Q: What does optB88-vdW give for W₃SiGe₅ (space group C2) ([001], [010] shear strain component = +1.8%)?
A: The calculated band gap is 0.00 eV.

Q: What does r2SCAN give for SrCa₂Sb₂ (strontium calcium antimonide) (space group P3̄m1) (in the SrCa₂As₂ lattice)?
A: The mean NN distance is 3.016 Å and the ⟨d⟩ from the Sb site to its 7 NNs is 3.119 Å.

Q: What does PBEsol give for intermetallic YCoGa₅ (space group P4/mmm)?
A: The near-Fermi-level density of states (DOS, window half-width ≈ 0.2 eV) is 0.278 states/eV per atom.

Task: estimate the PET-OMat-S (machine-learned potential) result for Y3AsTe2 (space group P-3m1) (-0.75% biaxial strain in the (0001) plane).
Answer: volume 27.6 Å^3/atom

Task: estimate the r2SCAN result for CaCdSn₂P₄ (calcium cadmium tin phosphide) (space group I4̄).
Answer: volumetric mass density 3.914 g/cc, mean NN distance 2.563 Å, lattice parameter along the a axis 6.202 Å, unit-cell edge length c 11.33 Å and ⟨d⟩ from the Ca site to its 4 NNs 2.781 Å

Task: estimate the HISS result for Lu₂Ge₂O₇ (space group C2/m).
Answer: bulk modulus K 150 GPa

Task: estimate the r2SCAN result for intermetallic NiAuCu₂ (space group R3m).
Answer: lattice parameter along the a axis 2.687 Å, unit-cell edge length c 25.03 Å, volumetric mass density 12.19 g/cc and mean NN distance 2.529 Å

Q: What does LDA give for LiBC (space group P6̄m2)?
A: The volume is 7.3 Å^3/atom.